Calculated properties

Task: estimate the HSE06 ΔSCF on r2SCAN+rVV10 geometries result for a surface Zn atom (bonded to F, and to C of the adsorbate; 0.4 Å above the adsorbate-free surface's top heavy atom) beside reacted GaMe3 (split into C2H6Ga (on F and O) and CH3 (on Zn)) on fluorinated wurtzite ZnO(10-10), with 11.9 F per nm² (coverage 0.75 per nm²) (remark: its lab check passed, but had no case like this; the surface is metastable, as it has a lower form; its calibration, in a metal, may not carry over; other products may be lower).
Answer: Zn 2p3/2 binding energy (referenced to the vacuum level of the adsorbate-free surface, calibrated to one measured line) 1029.41 eV